| Crystal | Space group | System | measured | Method | Remark | Result |
|---|---|---|---|---|---|---|
| trigonal Al6 N1 P3 Sb2 | No. 156 | at 4.5 GPa | - | r2SCAN | - | (V − V_0)/V_0 -5.282 % |
| orthorhombic Fe5 Ni1 | No. 65 | +1% uniaxial deformation along [100] | - | PBEsol | - | a 2.841 Å; b lattice parameter 3.904 Å; unit-cell edge length c 11.74 Å; ρ_calc 8.620 g/cc; average nearest-neighbour interatomic distance 2.410 Å; shortest bond length from Ni to its first coordination sphere 2.407 Å |
| tetragonal Cl1 N1 Pt2 | No. 115 | - | - | MACE-MPA-0 (machine-learned potential) | without LO-TO splitting | top zone-centre optical mode 481 cm⁻¹ |
| Ga4 S3 Se1 | - | sheet, uniaxial ΔL/L_0 = +0.8% along the in-plane direction orthogonal to a shortest lattice vector | - | LDA | - | ΔE vs. the undeformed cell 0.342 meV per atom; σ_2D (uniaxial, tensile positive) 0.621 N/m |
| orthorhombic Ni2 Pd1 | No. 71 | - | - | SevenNet-l3i5 (machine-learned potential) | without LO-TO splitting | top zone-centre optical mode 215 cm⁻¹ |
| orthorhombic Nb2 Ni1 O7 Rb1 | No. 26 | - | - | PBE+U | - | ΔE_f -2.4 eV per atom |
| T′-La2CuO4 | I4/mmm | +1.5% uniaxial strain along [100] | - | PBEsol | doubtful | average DOS within approximately ±0.2 eV of the Fermi level 0.140 states/eV per atom |
| monoclinic As1 Ga3 In1 P3 | No. 8 | (001)-plane biaxial strain: -1% | - | GFN1-xTB (tight binding) | - | cell volume per atom 23 Å³ per atom |
| tetragonal PbTiO3 | P4mm | -2.25% uniaxial strain along [001], other dimensions held | unstrained PbTiO3 (tetragonal, P4mm): highest zone-centre phonon 794 cm⁻¹ (single crystal, A1(LO3) mode, Raman) | PBE | without LO-TO splitting | top zone-centre optical mode 738 cm⁻¹ |
| trigonal Al1 In1 Sb2 | No. 156 | - | - | r2SCAN | without LO-TO splitting | top zone-centre optical mode 310 cm⁻¹ |
| tetragonal O6 Pb2 Sn1 Ti1 | No. 123 | - | - | PBE | - | m_h* (harmonic average over directions) 0.479 mₑ |
| orthorhombic STO (SrTiO3) | No. 38 | -0.8% uniaxial deformation along [100] | unstrained SrTiO3 (Pm-3m): static permittivity 310 (293 K) | PBEsol | - | static dielectric constant 173 |
| In2Ga3P2As3 | Imm2 | at 1 GPa | - | PBEsol | - | m_h* (harmonic average over directions) 0.076 mₑ |
| orthorhombic Bi1 K1 O6 Ti2 | No. 25 | - | - | PBEsol | - | ΔE_f -2.5 eV per atom |
| CuAlSiSe4 | I-4 | -3% biaxial strain in the (001) plane | - | rSCAN | - | calculated direct band gap 2.114 eV |
| cubic Cu3 Pt1 | No. 221 | - | - | PBEsol | - | ħω_p (directional average) 6.649 eV; direction-averaged resistivity scaling figure of merit (ρ_0λ) 8.651 10⁻¹⁶ Ω m²; isotropic Poisson ratio (VRH) 0.352; longitudinal wave velocity of the polycrystalline aggregate 4.679 km/s; polycrystalline transverse sound velocity 2.235 km/s; θ_D from elastic constants 323.7 K |